DFT (r2SCAN) predicts that a neutral iron-site vacancy (V_Fe) (next to 6 Fe and 2 Rh) in cubic Fe7Rh (#229) (rhodium-rich, 32 atoms/cell) has a formation energy of 1.91 eV.
rVV10 predicts that a neutral indium-site vacancy (V_In) in monoclinic InAlI4 (#11) (24-atom supercell, elemental reference states) has a formation energy of 1.63 eV.
r²SCAN+rVV10 predicts that a neutral phosphorus-site vacancy (V_P) (site 2 of 2) in tetragonal InGa4P3As2 (#119) (30-atom supercell, elemental reference states) has a formation energy of 3.98 eV.
DFT (r2SCAN) predicts that a neutral Si-on-Ge antisite in Pt5NiGeSi2 (C2) (36-atom cell, from the pure elements) has a formation energy of -0.86 eV.
DFT (r2SCAN) gives a neutral scandium-site vacancy (V_Sc) in hexagonal Sc3Pd2NiSn3 (#189) (27-atom supercell, elemental reference states) a formation energy of 2.75 eV.
SG4 predicts that a neutral Sn-on-Nb antisite (site 2 of 2) in SnZrNb2S8 (P2/m) (24-atom cell, from the pure elements) (remark: doubtful: it includes the strain energy of another functional's geometry) has a formation energy of 1.79 eV.
DFT (r2SCAN) predicts that neutral arsenic on the gallium site (As_Ga) (site 2 of 7) in monoclinic Ga7P2As4Sb (#8) (42-atom supercell, elemental reference states) has a formation energy of 2.30 eV.
hybrid DFT (HSE06) gives neutral platinum on the rhodium site (Pt_Rh) in orthorhombic Ca3Pt2Rh2Ge4 (#71) (33-atom supercell, elemental reference states) (remark: doubtful: it includes the strain energy of another functional's geometry) a formation energy of 0.15 eV.